{"formula": "ilmenite-type nickel titanate", "case": "Mo substituting for Ti (MoTi), on 1 of 8 sublattice sites", "xc": "r²SCAN+rVV10", "remark": "not the ground state; doubtful", "net spin moment of the cell [μB]": 14, "largest spin moment on one atom [μB]": 1.653}
{"formula": "NaNiSO4F", "sg": "C2/c", "case": "Ca substituting for Na (CaNa), on 1 of 4 sublattice sites", "xc": "DFT (PBEsol)", "remark": "not the ground state", "net spin moment of the cell [μB]": 7, "largest spin moment on one atom [μB]": 1.477}
{"formula": "Ca4IrO6", "sg": "R-3c", "case": "Sb substituting for Ir, 1 in 4", "xc": "DFT (PBEsol)", "net spin moment of the cell [μB]": 2, "largest spin moment on one atom [μB]": 0.429}
{"formula": "Sr3CaF8", "sg": "I4/mmm", "case": "neutral F interstitial, 48-atom cell", "xc": "r²SCAN+D3(BJ)", "net spin moment of the cell [μB]": 1, "largest spin moment on one atom [μB]": 0.554}
{"formula": "chalcopyrite silver aluminum sulfide", "case": "W substituting for Ag (WAg), on 1 of 8 sublattice sites", "xc": "DFT (PBEsol)", "net spin moment of the cell [μB]": 4.926, "largest spin moment on one atom [μB]": 2.379}
{"formula": "ordered Sc0.5Al0.5N", "sg": "Pm", "case": "neutral vacancy on the Al sublattice (VAl) (site 1 of 4), 32-atom host supercell", "xc": "DFT (PBEsol)", "remark": "doubtful", "net spin moment of the cell [μB]": 1}
{"formula": "Na2TiTeO6", "sg": "R3", "case": "F substituting for O (FO) (site 2 of 2), on 1 of 18 sublattice sites", "xc": "r2SCAN meta-GGA", "net spin moment of the cell [μB]": 1, "largest spin moment on one atom [μB]": 0.160}
{"formula": "ordered Ga0.25Al0.75P", "sg": "Amm2", "case": "neutral vacancy on the P sublattice (VP) (next to 4 Al), 32-atom host supercell", "xc": "r2SCAN meta-GGA", "net spin moment of the cell [μB]": 0.999, "largest spin moment on one atom [μB]": 0.080}
{"formula": "InGa3N2As2", "sg": "P3m1", "case": "neutral vacancy on the In sublattice (VIn), 32-atom host supercell", "xc": "PBEsol+D3", "remark": "doubtful: the moment doesn't fit the electron count, so bands are partly filled on this k-mesh", "net spin moment of the cell [μB]": 0.555, "largest spin moment on one atom [μB]": 0.126}
{"formula": "Al4NP2As", "sg": "Pmm2", "case": "neutral P vacancy (site 1 of 2), 32-atom cell", "xc": "DFT (PBEsol)", "remark": "doubtful: the moment doesn't fit the electron count, so bands are partly filled on this k-mesh", "net spin moment of the cell [μB]": 0.563, "largest spin moment on one atom [μB]": 0.032}
{"formula": "post-perovskite MgGeO3", "sg": "Cmcm", "case": "P substituting for Mg, 1 in 6", "xc": "DFT (PBEsol)", "net spin moment of the cell [μB]": 0.958, "largest spin moment on one atom [μB]": 0.307}
{"formula": "HfMn", "sg": "Fd-3m", "case": "Y substituting for Hf (YHf), on 1 of 12 sublattice sites", "xc": "r2SCAN meta-GGA", "remark": "doubtful: the cells may be in different spin or electronic states, so their differences needn't come from the stated change", "net spin moment of the cell [μB]": 4.913}
{"formula": "Ag6Mo2O7F3Cl", "sg": "P3m1", "case": "H substituting for O (site 2 of 3), 1 in 14", "xc": "DFT-LDA", "net spin moment of the cell [μB]": 0.991, "largest spin moment on one atom [μB]": 0.768}
{"formula": "calcium squarate", "sg": "I4_1/amd", "case": "neutral vacancy on the C sublattice (VC) (2-fold site), 36-atom host supercell", "xc": "r2SCAN meta-GGA", "net spin moment of the cell [μB]": 2, "largest spin moment on one atom [μB]": 0.689}
{"formula": "tetragonal silver gallium sulfide", "case": "Mn substituting for Ag (MnAg), on 1 of 8 sublattice sites", "xc": "SOGGA11", "remark": "doubtful: the moment doesn't fit the electron count, so bands are partly filled on this k-mesh", "net spin moment of the cell [μB]": 4.248, "largest spin moment on one atom [μB]": 3.901}
{"formula": "Y6NiSb2", "sg": "P-62m", "case": "neutral Y interstitial, 27-atom cell", "xc": "HSE06 hybrid DFT", "remark": "doubtful", "net spin moment of the cell [μB]": 5.641}
{"formula": "AgInGeSe4", "sg": "I-4", "case": "neutral vacancy on the In sublattice (VIn), 35-atom host supercell", "xc": "r2SCAN meta-GGA", "net spin moment of the cell [μB]": 1, "largest spin moment on one atom [μB]": 0.271}
{"formula": "MgZn7S7Te", "sg": "P1", "case": "neutral Zn vacancy (site 6 of 7), 32-atom cell", "xc": "r²SCAN+D3(BJ)", "remark": "doubtful: the moment doesn't fit the electron count, so bands are partly filled on this k-mesh", "net spin moment of the cell [μB]": 1.111, "largest spin moment on one atom [μB]": 0.332}
{"formula": "chalcopyrite AgGaSe2", "sg": "I-42d", "case": "Cu substituting for Ga, 1 in 8", "xc": "TM", "remark": "doubtful: the moment doesn't fit the electron count, so bands are partly filled on this k-mesh", "net spin moment of the cell [μB]": 0.997, "largest spin moment on one atom [μB]": 0.158}
{"formula": "Rb2NiF4", "sg": "I4/mmm", "case": "Al substituting for Ni (AlNi), on 1 of 4 sublattice sites", "xc": "DFT (PBEsol)", "remark": "doubtful: the moment doesn't fit the electron count, so bands are partly filled on this k-mesh", "net spin moment of the cell [μB]": 1.169, "largest spin moment on one atom [μB]": 1.513}
{"formula": "Sc2TaNbO8", "sg": "P2", "case": "neutral native Nb interstitial (Nb_i), 24-atom host supercell", "xc": "mBJ", "net spin moment of the cell [μB]": 1, "largest spin moment on one atom [μB]": 1.585}
{"formula": "VPO4F", "sg": "P-1", "case": "neutral vacancy on the P sublattice (v_P), 28-atom host supercell", "xc": "DFT (PBEsol)", "net spin moment of the cell [μB]": 1, "largest spin moment on one atom [μB]": 0.157}
{"formula": "Ba2Se3", "sg": "Cmc21", "case": "Cs substituting for Ba, 1 in 12", "xc": "DFT (PBEsol)", "remark": "doubtful", "net spin moment of the cell [μB]": 0.325, "largest spin moment on one atom [μB]": 0.041}
{"formula": "silver dichromate", "sg": "C2/m", "case": "Ca substituting for Ag (CaAg), on 1 of 6 sublattice sites", "xc": "r²SCAN+rVV10", "net spin moment of the cell [μB]": 1, "largest spin moment on one atom [μB]": 0.253}
{"formula": "ZrPdSi", "sg": "Pnma", "case": "V substituting for Zr, 1 in 8", "xc": "r²SCAN+D3(BJ)", "net spin moment of the cell [μB]": 0.942, "largest spin moment on one atom [μB]": 1.576}
{"formula": "ScTl2InBr6", "sg": "R3", "case": "neutral antisite Sc on the Tl sublattice (ScTl) (site 2 of 2), 30-atom host supercell", "xc": "DFT-LDA", "net spin moment of the cell [μB]": 0.000, "largest spin moment on one atom [μB]": 0.000}
{"formula": "K2LiGaF6", "sg": "Fm-3m", "case": "Ge substituting for Ga (GeGa), on 1 of 4 sublattice sites", "xc": "r2SCAN meta-GGA", "net spin moment of the cell [μB]": 1, "largest spin moment on one atom [μB]": 0.315}
{"formula": "cadmium indate", "sg": "I4_1/amd", "case": "Tl substituting for Cd (TlCd), on 1 of 4 sublattice sites", "xc": "HSE06 hybrid DFT", "remark": "doubtful", "net spin moment of the cell [μB]": 0.500, "largest spin moment on one atom [μB]": 0.153}
{"formula": "CuInGeO4", "sg": "Cc", "case": "Ga substituting for Ge, 1 in 4", "xc": "B3LYP", "net spin moment of the cell [μB]": 1}
{"formula": "wolframite-type scandium tantalate", "case": "K substituting for Sc (KSc), on 1 of 8 sublattice sites", "xc": "r2SCAN meta-GGA", "net spin moment of the cell [μB]": 2, "largest spin moment on one atom [μB]": 0.469}
{"formula": "FeGa3", "sg": "P42/mnm", "case": "Hf substituting for Ga (2-fold site), 1 in 24", "xc": "MS-PBEl", "net spin moment of the cell [μB]": 0.999, "largest spin moment on one atom [μB]": 0.343}
{"formula": "BeCd4Te5", "sg": "I-4", "case": "Tl substituting for Cd, 1 in 12", "xc": "r²SCAN+rVV10", "net spin moment of the cell [μB]": 0.918, "largest spin moment on one atom [μB]": 0.151}